Computed values

formula	symmetry	case	functional	remark	result
Al2Au	Fm-3m, No. 225	N diffusing interstitially, at the highest saddle for diffusion in three dimensions, N next to 2 Al and 1 Au	r2SCAN meta-GGA	rough, from a coarse k-mesh	relaxation volume 8.4 Å³
alpha-Al2O3	-	Re replacing Al	HSE06 hybrid DFT	-	lowest stable charge -2 e
Si(100)-(2×1), with one NH2 and one H on each dimer, and every NH2 on the same side of the row	-	band of the antisymmetric N-H stretch of NH2 bonded to Si (one mode per cell) at the reacting site after the step N-H* + SiMe3(NMe2) → N-SiMe3* + HNMe2, 1.2 nm² cell	r2SCAN+rVV10	the product may have lower forms	mean length of the stretching bonds 1.015 Å; Cartesian force constant between the bond's two atoms (along the bond) 40.9 eV/Å²
ferroelectric LiNbO3	R3c	Sn on Li's site	DD-RSH-CAM	this charge state isn't settled	distance from the Sn atom to its nearest neighbour, O (charge +3) 2.02 Å; displacement of the Sn atom from the lattice site (charge +3) 0.05 Å; distance from the Sn atom to its nearest neighbour, O (charge +2) 2.01 Å; displacement of the Sn atom from the lattice site (charge +2) 0.08 Å; distance from the Sn atom to its nearest neighbour, O (charge +1) 2.29 Å; displacement of the Sn atom from the lattice site (charge +1) 0.27 Å
gaseous SeO2Cl⁺	-	singlet, rearranged, cation of: chlorodioxoselenium	ωB97X-D3(BJ)	-	Hirshfeld charge on the Se atom 0.93 e; least positive Hirshfeld charge on one O atom -0.10 e; most positive Hirshfeld charge on one O atom -0.07 e; Hirshfeld charge on the Cl atom 0.24 e
a-In–Ga–Zn–O with cation ratio In:Ga:Zn = 4:1:1	-	O atom (bonded to 1 In and 2 Ga at 1.83 to 2.11 Å), defect-free, quenched sample 2	r2SCAN meta-GGA	such values missed their lab check; a learned potential made the glass	quadrupole coupling C_Q of ¹⁷O 4.29 MHz; field-gradient asymmetry η 0.80
the gas-phase ion-pair formation e⁻ + CH2SiMe3 → CH3Si(CH)(CH3)2⁺ (rearranged) + H⁻ + e⁻	-	parent molecule: trimethylsilylmethyl radical	B2GP-PLYP-D3(BJ)//ωB97X-D3(BJ)	not checked against measurements	thermochemical threshold energy at 0 K 9.54 eV
reaction of adsorbed MoO(NH2)Cl with adsorbed H to produce adsorbed MoO(NH2) and HCl on the Mo/N-terminated (001) surface of β-Mo2N	-	-	rev-vdW-DF2	this method puts whole depositions too far uphill	reaction energy (each species adsorbed separately) 1.75 eV
wurtzite AlN	P63mc	As on N's site, charge +1, 1 unpaired electron, no free-carrier scattering, 1e20 defects/cm³, averaged over directions	r2SCAN + T-matrix and Boltzmann transport	this method missed its lab check on dopants that give free carriers; the defect's scattering is probably a little low; leaves out scattering by the defect's spin or reorientation	lattice thermal conductivity at 200 K 137 W/(m K); lattice thermal conductivity at 400 K 82.4 W/(m K); lattice thermal conductivity at 600 K 62.2 W/(m K)
ordered Mg0.5Cd0.5Ag	Fm-3m, No. 225	-	RPBE + Boltzmann transport	the same calculation in r2SCAN missed its lab check	electron mean free path at 295 K, as ρλ over the phonon-limited resistivity 18.3 nm; current-weighted electron mean free path at 295 K 19.1 nm
Ru	P63/mmc	Pb on Ru's site	RPBE + defect scattering theory	-	residual resistivity in the dilute limit (averaged over directions) 8.19 μΩ cm per at.%
CH4 on the Ni/Si-terminated NiSi(010) surface (b < a < c setting)	-	-	detailed balance with unit sticking on optB88-vdW//rev-vdW-DF2	the same calculation in rev-vdW-DF2 missed its lab check on binding energies	log10 of the desorption rate constant in s⁻¹ (200 °C) 11.1; log10 of the desorption rate constant in s⁻¹ (300 °C) 11.2; log10 of the desorption rate constant in s⁻¹ (400 °C) 11.2
the reaction Al(N(CH3)2)I* → AlI* + N(CH3)2* on Al-terminated Al3Ti(110)	-	-	harmonic transition-state theory on rev-vdW-DF2	this method missed its lab check on barriers	log10 of the forward rate constant in s⁻¹ (200 °C) 3.0; log10 of the forward rate constant in s⁻¹ (300 °C) 4.8; log10 of the forward rate constant in s⁻¹ (400 °C) 6.1; log10 of the backward rate constant in s⁻¹ (300 °C, per site at unit coverages) 8.6
hydroxylated bixbyite In2O3(111), with 3.4 bridging OH per nm²	-	band of the symmetric C-H stretch of CH3 bonded to Si (3 modes per cell) at the reacting site after the step O-H* + SiMe3(NMe2) → O-SiMe3* + HNMe2, 1.8 nm² cell	r2SCAN+rVV10	such values missed their lab check in r2SCAN+rVV10; noisy force constants; the product may have lower forms	harmonic wavenumber (intensity-weighted mean) 2988 cm-1; anharmonic wavenumber (Morse estimate) 2859 cm-1; harmonic wavenumber with D in place of H 2147 cm-1
an isolated pair of neutral Ni and Hg atoms	-	lowest electronic state found, head-on collision, by centre-of-mass energy	scalar-relativistic ωB97M-V	not checked against measurements	distance of closest approach (at 1 eV) 2.076 Å; distance of closest approach (at 3 eV) 1.905 Å; distance of closest approach (at 10 eV) 1.658 Å; distance of closest approach (at 30 eV) 1.409 Å; distance of closest approach (at 100 eV) 1.133 Å; distance of closest approach (at 300 eV) 0.889 Å
gaseous Si(NEt2)	-	name: (diethylamido)silicon	ωB97M-V//ωB97X-D3(BJ)	-	ground-state spin multiplicity 2